Computed values

Task: estimate the r2SCAN+rVV10 with HSE06 band edges result for $\mathrm{Ni_{Zn}}$ in ordered ZnTe$_{0.5}$Se$_{0.5}$ [#122] (at the defect's most favorable μ limit).
Answer: defect formation energy ΔH$_{D}$,q (q = +1, E$_{F}$ = E$_{V}$) 0.55 eV, defect formation energy ΔH$_{D}$,q (q = 0, E$_{F}$ = E$_{V}$) 0.68 eV, defect formation energy ΔH$_{D}$,q (q = -1, E$_{F}$ = E$_{V}$) 2.10 eV and defect formation energy ΔH$_{D}$,q (q = -2, E$_{F}$ = E$_{V}$) 4.66 eV

Q: What does r2SCAN meta-GGA give for $\mathrm{V_{O}}^{0}$ in cubic perovskite BaNbO$_{3}$ (O-rich chemical potentials)?
A: The E$_{form}$ is 6.8 eV.

Task: estimate the r2SCAN+rVV10 result for FeNb$_{2}$Se$_{6}$ [#12].
Answer: exfoliation energy normalised by in-plane area 22.2 meV Å⁻², E$_{exf}$ 77 meV atom⁻¹, monolayer DOS at E$_{F}$ 0.16 per eV per atom, monolayer WF 5.13 eV and net magnetic moment of the monolayer 2.4 μB per formula unit

Q: What does HSE06 hybrid DFT give for $\mathrm{V_{Sc}}$ in Sr$_{2}$ScGaS$_{5}$ [#36]?
A: The transition level ε(3−/1−) measured from the VBM is 1.67 eV and the transition level ε(3−/1−) measured down from the CBM is 1.26 eV.

Q: What does HSE06 hybrid DFT give for $\mathrm{V_{O}}$ in Ra$_{2}$In$_{2}$O$_{5}$ [#46] (direct coordinates 0.01 0.75 0.25, Wyckoff symbol 8c) (remark: further charges may be stable)?
A: The transition level ε(1+/2+) measured from the VBM is 1.83 eV, the transition level ε(1+/2+) measured down from the CBM is 0.06 eV, the transition level ε(0/1+) measured from the VBM is 1.87 eV and the donor ionization energy (0/1+) is 0.01 eV.

Task: estimate the r2SCAN meta-GGA result for NbIr(001) [#51] (Ir-terminated, with 2 Nb beneath).
Answer: specific surface energy 2.5 J m⁻²

Task: estimate the r2SCAN with HSE06 band edges result for $\mathrm{C_{N}}$ in Y$_{3}$ONS$_{2}$ [#12].
Answer: zero-phonon line for hole capture in charge state -1 1.86 eV, lattice reorganization energy λ (h⁺ capture, initial q = -1) 0.56 eV, mean phonon energy ħω for hole capture at q = -1 43 meV, lower limit of the Huang-Rhys parameter for hole capture at q = -1 13.2, classical barrier height E$_{b}$ for nonradiative h⁺ capture at q = -1 0.75 eV and emission maximum assuming radiative hole capture by a center of charge -1 1.30 eV

Q: What does r2SCAN meta-GGA give for the (100) surface of MgInCr4Se8 [F-43m] (ending in half a plane of In over 2 Se)?
A: The work function φ is 5.0 eV.

Task: estimate the r2SCAN meta-GGA result for FeSi-type OsSi(110) (Si-terminated, with OsSi beneath).
Answer: vertical relaxation of surface silicon (negative towards the centre of the slab) -0.05 Å

Task: estimate the r2SCAN meta-GGA result for PtSn$_{4}$(010) [#68] (terminated by 2 Sn, with Pt beneath).
Answer: specific surface energy 0.4 J m⁻²

Q: What does r2SCAN+U give for Co3Sb4O6F6 [R3]?
A: The magnetization M is 0.0 μB per atom.

Task: estimate the PBE0 result for the $\mathrm{Al_{Ga}}$-$\mathrm{V_{Ga}}$ complex in monoclinic Ga$_{2}$O$_{3}$ (remark: the host may rearrange around Al_Ga–v_Ga(-2); Al_Ga–v_Ga can rearrange into a lower defect).
Answer: transition level ε(2−/1−) measured from the VBM 2.43 eV and transition level ε(3−/2−) measured from the VBM 2.52 eV

Task: estimate the HSE06 hybrid DFT result for a random alloy of Zr0.857W0.143S2 [P-3m1].
Answer: computed VBM–CBM gap 0.7 eV

Q: What does r2SCAN with HSE06 band edges give for $\mathrm{V_{Ge}}$ in In$_{7}$GeIrO$_{8}$ [#216] (at the defect's most favorable μ limit)?
A: The defect formation energy ΔH$_{D}$,q (q = -2, E$_{F}$ = E$_{V}$) is 6.31 eV and the defect formation energy ΔH$_{D}$,q (q = -4, E$_{F}$ = E$_{V}$) is 10.02 eV.

Task: estimate the r2SCAN+rVV10 with HSE06 band edges result for substitutional vanadium on the Ga site in AgGaSiSe$_{4}$ [#82].
Answer: transition level ε(0/1+) measured from the VBM 0.49 eV, donor ionization energy (0/1+) 2.15 eV, acceptor ionization energy (1−/0) 1.77 eV and transition level ε(1−/0) measured down from the CBM 0.87 eV

Task: estimate the r2SCAN+rVV10 result for C$_{7}$H$_{4}$BClF$_{3}$KO [#14].
Answer: layer thickness z$_{max}$ − z$_{min}$ from atomic coordinates 16.44 Å, basal spacing of the crystal 17.89 Å and closest interlayer contact distance 2.59 Å